{"compound": "rhombohedral BN", "system": "sheet, 4 layers", "method": "rev-vdW-DF2", "mean distance to the nearest neighbour [Å]": 1.450, "height between the outermost atoms [Å]": 9.857, "mean spacing of the layers [Å]": 3.285}
{"compound": "wurtzite BP(11-20)", "system": "6.3 Å film", "method": "LDA", "mean distance to the nearest neighbour [Å]": 1.874, "distance between the film's outermost nuclei [Å]": 4.829, "shortest distance between two atoms [Å]": 1.844}
{"compound": "rhombohedral AgAl(11-20)", "space_group": "R-3m, rhombohedral", "system": "4.4 Å film", "method": "PBEsol", "mean distance to the nearest neighbour [Å]": 2.764, "distance between the film's outermost nuclei [Å]": 2.904, "shortest distance between two atoms [Å]": 2.762}
{"compound": "Sc3In", "space_group": "Pm-3m", "system": "(111) surface, 7.7 Å film", "method": "PBEsol", "mean distance to the nearest neighbour [Å]": 3.112, "distance between the film's outermost nuclei [Å]": 5.219, "shortest distance between two atoms [Å]": 3.101}
{"compound": "orthorhombic SnS(110)", "space_group": "Pnma, orthorhombic", "system": "5.6 Å film", "method": "PBEsol", "mean distance to the nearest neighbour [Å]": 2.511, "distance between the film's outermost nuclei [Å]": 4.416, "shortest distance between two atoms [Å]": 2.388}
{"compound": "M'-YTaO4", "space_group": "P2/c", "system": "(010) surface, 16.6 Å film", "method": "PBE", "mean distance to the nearest neighbour [Å]": 1.974, "distance between the film's outermost nuclei [Å]": 15.66, "shortest distance between two atoms [Å]": 1.849}
{"compound": "chalcopyrite CuInSe2", "space_group": "I-42d", "system": "(110) surface, 8.2 Å film", "method": "r2SCAN", "mean distance to the nearest neighbour [Å]": 2.417, "distance between the film's outermost nuclei [Å]": 6.687, "shortest distance between two atoms [Å]": 2.321}
{"compound": "monoclinic PdPb2Sn2(100)", "space_group": "P2/c, monoclinic", "system": "18.1 Å film", "method": "PBE", "mean distance to the nearest neighbour [Å]": 2.855, "distance between the film's outermost nuclei [Å]": 15.06, "shortest distance between two atoms [Å]": 2.784}
{"compound": "tetragonal TiRuNiAl(110)", "space_group": "P4mm, tetragonal", "system": "6.4 Å film", "method": "PBEsol", "mean distance to the nearest neighbour [Å]": 2.491, "distance between the film's outermost nuclei [Å]": 4.397, "shortest distance between two atoms [Å]": 2.392}
{"compound": "cubic EuZn3(110)", "space_group": "Fm-3m, cubic", "system": "7.0 Å film", "method": "PBEsol", "mean distance to the nearest neighbour [Å]": 2.763, "distance between the film's outermost nuclei [Å]": 5.296, "shortest distance between two atoms [Å]": 2.653}
{"compound": "GeBiSbTe4", "space_group": "P2/m", "system": "sheet, 1 layer", "method": "rev-vdW-DF2", "mean distance to the nearest neighbour [Å]": 3.001, "height between the outermost atoms [Å]": 11.03, "lattice constant a [Å]": 4.299, "lattice constant b [Å]": 7.460}
{"compound": "trigonal LiBSe2(11-20)", "space_group": "P3m1, trigonal", "system": "5.3 Å film", "method": "LDA", "mean distance to the nearest neighbour [Å]": 2.065, "distance between the film's outermost nuclei [Å]": 4.575, "shortest distance between two atoms [Å]": 1.870}
{"compound": "Nb2AsP", "space_group": "Imm2", "system": "(100) surface, 8.4 Å film", "method": "LDA", "mean distance to the nearest neighbour [Å]": 2.463, "distance between the film's outermost nuclei [Å]": 6.843, "shortest distance between two atoms [Å]": 2.337}
{"compound": "Li4Mg2AuGa", "space_group": "R3m", "system": "(11-20) surface, 11.5 Å film", "method": "PBE", "mean distance to the nearest neighbour [Å]": 2.751, "distance between the film's outermost nuclei [Å]": 9.527, "shortest distance between two atoms [Å]": 2.647}
{"compound": "hexagonal CdZnPF(11-20)", "space_group": "P-6m2, hexagonal", "system": "6.1 Å film", "method": "LDA", "mean distance to the nearest neighbour [Å]": 2.252, "distance between the film's outermost nuclei [Å]": 4.393, "shortest distance between two atoms [Å]": 2.225}
{"compound": "orthorhombic Ba3P4(010)", "space_group": "Fdd2, orthorhombic", "system": "4.6 Å film", "method": "r2SCAN", "mean distance to the nearest neighbour [Å]": 2.629, "distance between the film's outermost nuclei [Å]": 2.979, "shortest distance between two atoms [Å]": 2.256}
{"compound": "AgIn", "space_group": "P-6m2", "system": "(11-20) surface, 7.9 Å film", "method": "PBEsol", "mean distance to the nearest neighbour [Å]": 2.807, "distance between the film's outermost nuclei [Å]": 6.539, "shortest distance between two atoms [Å]": 2.781}
{"compound": "Sn5GeSi6P12", "system": "sheet", "method": "PBEsol", "mean distance to the nearest neighbour [Å]": 2.341, "height between the outermost atoms [Å]": 5.210, "lattice constant a [Å]": 7.313, "lattice constant b [Å]": 10.98, "mean distance from Ge to its 4 nearest neighbours [Å]": 2.371, "mean distance from Sn to its 4 nearest neighbours [Å]": 2.537}
{"compound": "rhombohedral Ga2CO(11-20)", "space_group": "R3m, rhombohedral", "system": "6.6 Å film", "method": "PBEsol", "mean distance to the nearest neighbour [Å]": 1.912, "distance between the film's outermost nuclei [Å]": 5.416, "shortest distance between two atoms [Å]": 1.872}
{"compound": "ordered ZrTe1.5Se0.5", "system": "sheet", "method": "PBEsol", "mean distance to the nearest neighbour [Å]": 2.795, "height between the outermost atoms [Å]": 3.658, "lattice constant a [Å]": 7.710, "mean distance from Te to its 3 nearest neighbours [Å]": 2.881, "mean distance from Se to its 3 nearest neighbours [Å]": 2.677}
{"compound": "Be2B", "system": "(111) film, about 11 Å thick, with Sc for the outermost Be", "method": "PBE", "mean distance to the nearest neighbour [Å]": 2.021, "height between the outermost atoms [Å]": 10.62, "distance from a replaced site to the nearest atom of the rest of the film [Å]": 2.298}
{"compound": "monoclinic ordered FeGe0.5Si0.5(001)", "space_group": "P21, monoclinic", "system": "13.8 Å film", "method": "PBE", "mean distance to the nearest neighbour [Å]": 2.332, "distance between the film's outermost nuclei [Å]": 13.31, "shortest distance between two atoms [Å]": 2.267}
{"compound": "ordered PtGe0.5Si0.5", "system": "(100) film, about 8 Å thick ({110} on the underlying tetragonal axes), with Pd for the outermost Ge", "method": "PBE", "mean distance to the nearest neighbour [Å]": 2.434, "height between the outermost atoms [Å]": 5.488, "distance from a replaced site to the nearest atom of the rest of the film [Å]": 2.536}
{"compound": "trigonal Ga5AlN6(10-10)", "space_group": "P31m, trigonal", "system": "14.4 Å film", "method": "PBE", "mean distance to the nearest neighbour [Å]": 1.914, "distance between the film's outermost nuclei [Å]": 12.89, "shortest distance between two atoms [Å]": 1.848}
{"compound": "triclinic ordered Mo0.75W0.25O3", "space_group": "P1, triclinic", "method": "PBEsol", "remark": "doubtful", "mean distance to the nearest neighbour [Å]": 1.767}
{"compound": "hexagonal Gd2O3(0001)", "system": "11.5 Å film", "method": "LDA", "mean distance to the nearest neighbour [Å]": 2.281, "distance between the film's outermost nuclei [Å]": 9.852, "shortest distance between two atoms [Å]": 2.213}
{"compound": "hexagonal FeNi(11-20)", "space_group": "P-6m2, hexagonal", "system": "6.3 Å film", "method": "PBE", "mean distance to the nearest neighbour [Å]": 2.442, "distance between the film's outermost nuclei [Å]": 4.963, "shortest distance between two atoms [Å]": 2.431}
{"compound": "orthorhombic TaNb2C3(010)", "space_group": "Immm, orthorhombic", "system": "9.0 Å film", "method": "PBE", "mean distance to the nearest neighbour [Å]": 2.141, "distance between the film's outermost nuclei [Å]": 6.809, "shortest distance between two atoms [Å]": 2.050}
{"compound": "orthorhombic ordered Ga0.8Al0.2P(100)", "space_group": "Imm2, orthorhombic", "system": "7.8 Å film", "method": "PBE", "mean distance to the nearest neighbour [Å]": 2.354, "distance between the film's outermost nuclei [Å]": 6.278, "shortest distance between two atoms [Å]": 2.341}
{"compound": "monoclinic ordered Hf0.5Ti0.5O2(001)", "space_group": "P21, monoclinic", "system": "5.0 Å film", "method": "PBEsol", "mean distance to the nearest neighbour [Å]": 1.944, "distance between the film's outermost nuclei [Å]": 4.385, "shortest distance between two atoms [Å]": 1.898}
{"compound": "ZrSn3S8", "space_group": "C2/m", "system": "sheet, 2 layers", "method": "r2SCAN+D3(BJ)", "mean distance to the nearest neighbour [Å]": 2.562, "height between the outermost atoms [Å]": 8.936, "mean spacing of the layers [Å]": 5.970}
{"compound": "FeSi-type RhGe(001)", "system": "7.3 Å film", "method": "PBEsol", "mean distance to the nearest neighbour [Å]": 2.478, "distance between the film's outermost nuclei [Å]": 5.522, "shortest distance between two atoms [Å]": 2.450}